First-principles data

Task: estimate the RPBE on r²SCAN geometries result for Ru-site Li in amorphous Ru50Zr50 (averaged over sites) (remark: not checked against measurements; a learned potential made the glass).
Answer: substitutional formation energy referenced to bulk Li and bulk Ru 0.87 eV

Task: estimate the r²SCAN+rVV10 result for a polar o-phase (Pca21) Hf0.5Zr0.5O2 (111) layer between two grounded Pt (111) contacts (6 cation planes thick, ordered alloy, fcc Pt strained to fit the film, abrupt single-domain model, polarization counted from cubic fluorite, with 1/2 N added for each outermost cation at its top interface, polarized away from the top interface, planes counted from the interface that the polarization points away from) (remark: not checked against measurements; an electrode reconstructed).
Answer: Fermi-level density of states of cation layer 1 0.012 per eV per cation, Fermi-level density of states of cation layer 2 0.00077 per eV per cation, Fermi-level density of states of cation layer 3 4.9e-05 per eV per cation, Fermi-level density of states of cation layer 4 0.00012 per eV per cation, Fermi-level density of states of cation layer 5 0.0023 per eV per cation and Fermi-level density of states of cation layer 6 0.031 per eV per cation

Task: estimate the DFT-PBEsol result for F at the fcc Cu Σ27(115)[1-10] symmetric tilt grain boundary (1 solute atom per 1.00 nm²) (remark: only its sign in r2SCAN was checked against measurements).
Answer: Rice-Wang embrittlement energy per solute atom, signed negative for embrittlers and positive for cohesion enhancers, solute at its lowest-energy site on either fracture surface -2.56 eV

Q: What does DFT-HSE06 give for Ce on Ga's site in α-Ga2O3 [R-3c] (remark: not checked against measurements)?
A: The 300 K emission peak width (FWHM) for capture of a VBM hole by the 0 charge state is 0.69 eV.

Task: estimate the DFT-HSE06 result for the N-Y pair (N_i–Y_Al) in aluminium nitride (charge +2, spin 1/2, about C1 symmetry, nucleus: Al with 5 N at 1.86 to 2.14 Å and 2 Al at 2.61 to 2.62 Å, 1.88 Å from the atom with the most spin).
Answer: quadrupole coupling constant C_Q(²⁷Al) 11.7 MHz, EFG asymmetry parameter η 0.34, Voronoi spin population of the atom 0.011 electrons, spin-up minus spin-down p occupation in the atom's PAW sphere 0.004 electrons and d contribution to the site's PAW-sphere spin magnetisation 0.005 electrons

Task: estimate the r²SCAN molecular dynamics result for the recoil ejection of RuO from the surface of (10-10) surface of ruthenium, initially bare, with 13.1 oxygen atoms added per square nanometer (outward normal recoil on the RuO moiety as a whole, bridging ligands shared with neighbours included, surface coordination 8 Ru-Ru/2 Ru-O/2 O-Ru, Ru 1.59 Å down from the highest atom, 0.92 nm² surface cell, 0 K, 10.74 eV, one trajectory).
Answer: surface-normal KE of RuO at 13.91 fs 8.74 eV, surface-normal KE of RuO at 27.79 fs 7.09 eV, surface-normal KE of RuO at 42.79 fs 6.09 eV, surface-normal KE of RuO at 59.58 fs 4.42 eV, surface-normal KE of RuO at 80.44 fs 2.67 eV and surface-normal KE of RuO at 107.44 fs 1.29 eV

Task: estimate the rev-vdW-DF2//r²SCAN+rVV10 result for the etch step (*N)3SiF + HCl(g) → (*N)2SiClF + *NH (HCl breaking the Si-N back bond) on a-Si3N4 (NH2 areal density = 4.3 nm⁻², NH areal density = 4.3 nm⁻²) (reacting Si: initial d(Si-F) = 1.61 Å, d(Si-N) = 1.74, 1.74, 1.75 Å, 1.74 Å bond broken, 1.16 nm² supercell) (remark: r2SCAN+rVV10 missed its lab check on barriers; a higher saddle may lie on the way; its edge-sharing tetrahedra may be unusually reactive; one patch of a glass that a learned potential made; one site of one small amorphous model; the saddle covers only a later part of the step; the saddle covers only part of the step; the surface is metastable, as it has a lower form).
Answer: reverse barrier 1.60 eV

Task: estimate the DFT-HSE06 result for Nb on the Al site in alpha-aluminium oxide (charge 0, spin 1, about C3 symmetry, nucleus: Nb with 6 O at 2.04 to 2.13 Å, part of the defect and with the most spin) (remark: transition-metal guests' couplings missed their lab check; the orbital term is left out, and may be large).
Answer: dipolar ⁹³Nb hyperfine coupling T (A∥ = A_iso + 2T) -39.2 MHz

Q: What does HSE06 ΔSCF on r²SCAN geometries give for an In atom (with a share of the trapped electrons; neighbours O at 2.19, 2.20, 2.21, 2.26 and 2.28 Å; nearest metal Zn at 2.82 Å; 6.67 Å from the defect) at interstitial H (charge -1; as a hydroxyl; nearest metals Zn at 2.7 Å, In at 2.7 Å, Zn at 2.8 Å, Zn at 3.1 Å and Zn at 3.1 Å) in amorphous In-Zn oxide (In:Zn = 1:2) (remark: not checked against measurements; a learned potential made the glass; it may ionize in a larger cell; metals trap two of the electrons, and in HSE06 such forms are almost never as stable as charge +1; includes a lasting rearrangement of the glass; without the cell's charged background, about 0.2 eV higher per unit of positive charge)?
A: The In 3d core-level binding energy shift relative to the In average in the defect-free film is -0.44 eV.

Task: estimate the HSE06 on r²SCAN geometries result for an In atom (bonded to 5 O; 3.80 Å from the defect) at an O vacancy with one H 3.4 Å away (charge -1; as H on metal; the missing O was bonded to 3 In and 1 Zn; the metals nearest to the vacant site are Zn at 1.6 Å, In at 1.9 Å, In at 1.9 Å, In at 2.8 Å and In at 3.4 Å) in amorphous In-Zn-O with In:Zn = 1:1 (remark: such values missed their lab check, which had only other elements; a learned potential made the glass; it may ionize in a larger cell; metals trap two of the electrons, and in HSE06 such forms are almost never as stable as charge +1).
Answer: quadrupole coupling constant C_Q of ¹¹⁵In -203 MHz

Q: What does CCSD(T)//ωB97X-D3(BJ) give for gaseous MoO2(OiPr) (name: isopropoxodioxomolybdenum) (remark: not checked against measurements)?
A: The IE_v is 8.60 eV, the AIE is 8.33 eV, the VEA is 1.57 eV, the adiabatic electron affinity is 1.86 eV and the anion vertical detachment energy is 1.90 eV.

Q: What does r²SCAN+rVV10 give for a surface W atom (bonded to 2 O and 10 W, and to Cl of the adsorbate; 1.1 Å below the adsorbate-free surface's top heavy atom) beside reacted SiMe3Cl (split into C3H9Si (on O) and Cl (on W)) on W(110), with half a layer of O in threefold hollows (2×1) (coverage 0.88 per nm²) (remark: other products may be lower)?
A: The W-O bond length (min) is 2.05 Å, the W-O bond length (max) is 2.10 Å, the W-W bond length (min) is 2.71 Å, the max. W-W bond distance is 3.20 Å and the W–Cl(ads) bond length is 2.61 Å.

Q: What does LAK on r²SCAN geometries give for an O atom (bonded to 2 Ga and 2 Zn; 3.68 Å from the defect) at an O vacancy (charge 0; the missing O was bonded to 2 Ga and 2 Zn; nearest metals Ga at 1.3 Å, Zn at 1.8 Å, Zn at 2.0 Å, Ga at 2.4 Å and Ga at 3.2 Å) in amorphous multicomponent oxide with In, Ga and Zn cations in a mole ratio of 1:2:1 (remark: such values missed their lab check; a learned potential made the glass; includes a lasting rearrangement of the glass)?
A: The ¹⁷O NMR quadrupolar coupling parameter C_Q is 3.02 MHz.

Task: estimate the r²SCAN+rVV10 result for the ligand transfer F* + CH3OH → OCH3* + HF, which hands OCH3 to a top Li atom (originally bonded to 5 F) on LiF(100) (1.18 nm² cell).
Answer: product-state length of the new O-Li bond 2.03 Å

Q: What does DFT-r2SCAN give for the O-Be pair (O_As–Be_Al) in aluminium arsenide (charge 0, C3v symmetry, local vibrational mode: the 6th highest of 7, in a phonon gap) (remark: its lab check passed, but had no case like this)?
A: The harmonic ¹⁶O → ¹⁸O isotope shift for the defect O atom is -8.8 cm-1.

Task: estimate the r²SCAN ΔSCF on r²SCAN+rVV10 geometries result for a surface O atom (bonded to 2 Cu, and to Si of the adsorbate; 0.8 Å above the adsorbate-free surface's top heavy atom) beside reacted trisilylamine (split into H8NSi3 (on Cu and O) and H (on Cu)) on pristine Cu2O(111) (surface coverage 0.81 nm⁻²) (remark: its lab check passed, but had no case like this; another termination may be more stable; the surface is metastable, as it has a lower form; other products may be lower).
Answer: O 1s BE (vs. E_vac of the adsorbate-free surface, one-point calibration to experiment) 536.72 eV, O 1s core-level shift with respect to the substrate line 0.99 eV, O 1s XPS shift due to initial-state effects, measured from the substrate's own peak -0.16 eV and relaxation contribution to the O 1s chemical shift with respect to the substrate peak 1.15 eV